Within DFT-r2SCAN, FePd4Ni4 (space group I4/mmm) (-1.5% biaxial strain in the (110) plane) is found to have a length of lattice vector a of 7.996 Å, a cell parameter along the c axis of 3.578 Å, a volumetric mass density of 10.40 g/cm3, a nearest-neighbor distance averaged over all atoms of 2.535 Å, a minimum first-shell coordination distance d_min of Ni of 2.474 Å and a largest Ni–ligand distance in the first coordination shell of 2.761 Å.
Within DFT-r2SCAN, Ni3In (space group P6_3/mmc) (at 12 GPa) is found to have a relative volume variation of -5.925 %.
C14H14N4S6 (space group P-1) was studied in r2SCAN+D3(BJ)-ATM, where its heat of formation equals 0.0 eV/atom.
PtZr2Se3Te2S (space group Cm) was studied in HSE06+D3(BJ) (remark: doubtful: it includes the strain energy of another functional's geometry), where its heat of formation equals -1.0 eV/atom.
Within DFT-r2SCAN, Cr4CoNiB4 (space group Pmmm) (-2% biaxial strain in the (100) plane) is found to have a volume per atom of 8 A^3/atom.
Within DFT-PBEsol, FeCoSi (space group P3m1) is found to have a volume per atom of 11 A^3/atom.
Within mTASK, PbAg2GeO4 (space group I222) (at 16 GPa) is found to have a conduction-band effective mass of 0.67 mₑ.
Within HISS, Mn2GeI6 (space group C2/m) is found to have a calculated band-gap energy of 3.2 eV.
Cs2NaSbO4 (space group I-4) was studied in revM11, where its calculated lowest direct band-gap energy E_dir equals 9.714 eV.
Ru3Co2Al5 (space group R-3m) was studied in PBEsol+DMFT, where its largest lasting magnetic moment of any d shell in the paramagnetic regime equals 0.186 μB, its max. instantaneous d moment equals 1.354 μB and its quasiparticle mass enhancement equals 1.293.
PbSnS2 (space group Amm2) (-1% biaxial strain in the (001) plane) was studied in r2SCAN+rVV10 (remark: doubtful), where its m_h* (harmonic average over directions) equals 0.209 mₑ.
Within DFT-HSE06, Y4RuNi3 (space group I4/mmm) is found to have an average DOS within approximately ±0.4 eV of the Fermi level of 0.481 states/eV per atom.